Hf3TiN (Pm-3m) | r2SCAN+D3(BJ) | DOS near EF (about ±0.4 eV): 0.851 states/eV per atom
WTi2IrO8 (Cmm2) | optB86b-vdW | DOS near EF (about ±0.4 eV): 0.238 states/eV per atom
BaGaGe (P6_3/mmc), Si at the Ge position, x_Si = 25% | LAK | DOS near EF (about ±0.4 eV): 0.413 states/eV per atom
BaLa2Pt (R-3m), neutral H interstitial, 28-atom cell | HSE12s | DOS near EF (about ±0.4 eV): 1.190 states/eV per atom
TiCo2Ga (Fm-3m) | vdW-DF2 | DOS near EF (about ±0.4 eV): 0.576 states/eV per atom | electron spin polarization in an energy window around EF: 44.44 % | largest atomic spin magnetic moment: 0.562 Bohr magnetons
Sc5ZrP6 (C2/m) | DFT-LDA (remark: doubtful) | DOS near EF (about ±0.4 eV): 0.224 states/eV per atom
Cu2Sb-type MnAlGe, Bi at the Ge position, 1 of 8 replaced | HSE06 hybrid DFT | DOS near EF (about ±0.4 eV): 0.308 states/eV per atom | electron spin polarization in an energy window around EF: -16.28 % | total spin moment ms of the cell: 29.73 Bohr magnetons | largest atomic spin magnetic moment: 3.992 Bohr magnetons
Nb3WMo4 (P4/mmm), Ta substituting for Mo (8-fold site), 12.5% Ta | HSE06 hybrid DFT | DOS near EF (about ±0.4 eV): 0.507 states/eV per atom
Zr2WMo3 (R-3m) | DFT-LDA | DOS near EF (about ±0.4 eV): 0.617 states/eV per atom
D022 TaAl3 (I4/mmm), Au at the Al position (site 1 of 2), 1 of 27 replaced | HSE06 hybrid DFT | DOS near EF (about ±0.4 eV): 0.194 states/eV per atom
W3MoCrN5 (P3m1) | DFT-LDA | DOS near EF (about ±0.4 eV): 0.621 states/eV per atom
Y8As3Te4Se (R-3m), neutral Se self-interstitial, 32-atom supercell | r2SCAN meta-GGA | DOS near EF (about ±0.4 eV): 0.348 states/eV per atom